Calculated properties

Pd9Ni2Au in P4/mmm (external pressure of 9 GPa) was studied in mBEEF, where its mean density of states in a window of roughly ±0.4 eV centred on EF equals 1.055 states/eV per atom, its spin polarization P close to the Fermi level equals -41.55 % and its maximum spin magnetic moment on a single atom equals 1.060 Bohr magnetons. Within r2SCAN, bixbyite Ni2O3 is found to have a mean density of states in a window of roughly ±0.4 eV centred on EF of 0.312 states/eV per atom, a spin polarization P close to the Fermi level of 95.83 % and a maximum spin magnetic moment on a single atom of 0.964 Bohr magnetons. Within HSE06, CaGaSn in P63/mmc (at 2 GPa) (remark: doubtful) is found to have a mean density of states in a window of roughly ±0.4 eV centred on EF of 0.112 states/eV per atom. Mg4Au8Al3Si in Pm-3m was studied in OFR2, where its mean density of states in a window of roughly ±0.4 eV centred on EF equals 0.296 states/eV per atom. Within BLYP, Sc3CrHf3N8 in R-3m is found to have a mean density of states in a window of roughly ±0.4 eV centred on EF of 0.273 states/eV per atom, a spin polarization P close to the Fermi level of 65.52 % and a maximum spin magnetic moment on a single atom of 2.138 Bohr magnetons. Cu4SnPbS4Se2 in Cm (in the unit cell of Cu4PbGeS4Se2) was studied in PBEsol, where its mean density of states in a window of roughly ±0.4 eV centred on EF equals 0.345 states/eV per atom. BaMgInGa2 in F222 was studied in r2SCAN, where its mean density of states in a window of roughly ±0.4 eV centred on EF equals 0.313 states/eV per atom. CrAl4 in I4/m (magnetic moments reversed on every other (001) plane) was studied in r2SCAN, where its mean density of states in a window of roughly ±0.4 eV centred on EF equals 0.418 states/eV per atom, its maximum spin magnetic moment on a single atom equals 2.908 Bohr magnetons and its energy difference ΔE relative to the ferromagnetically initialised solution equals -119.1 meV per Cr atom.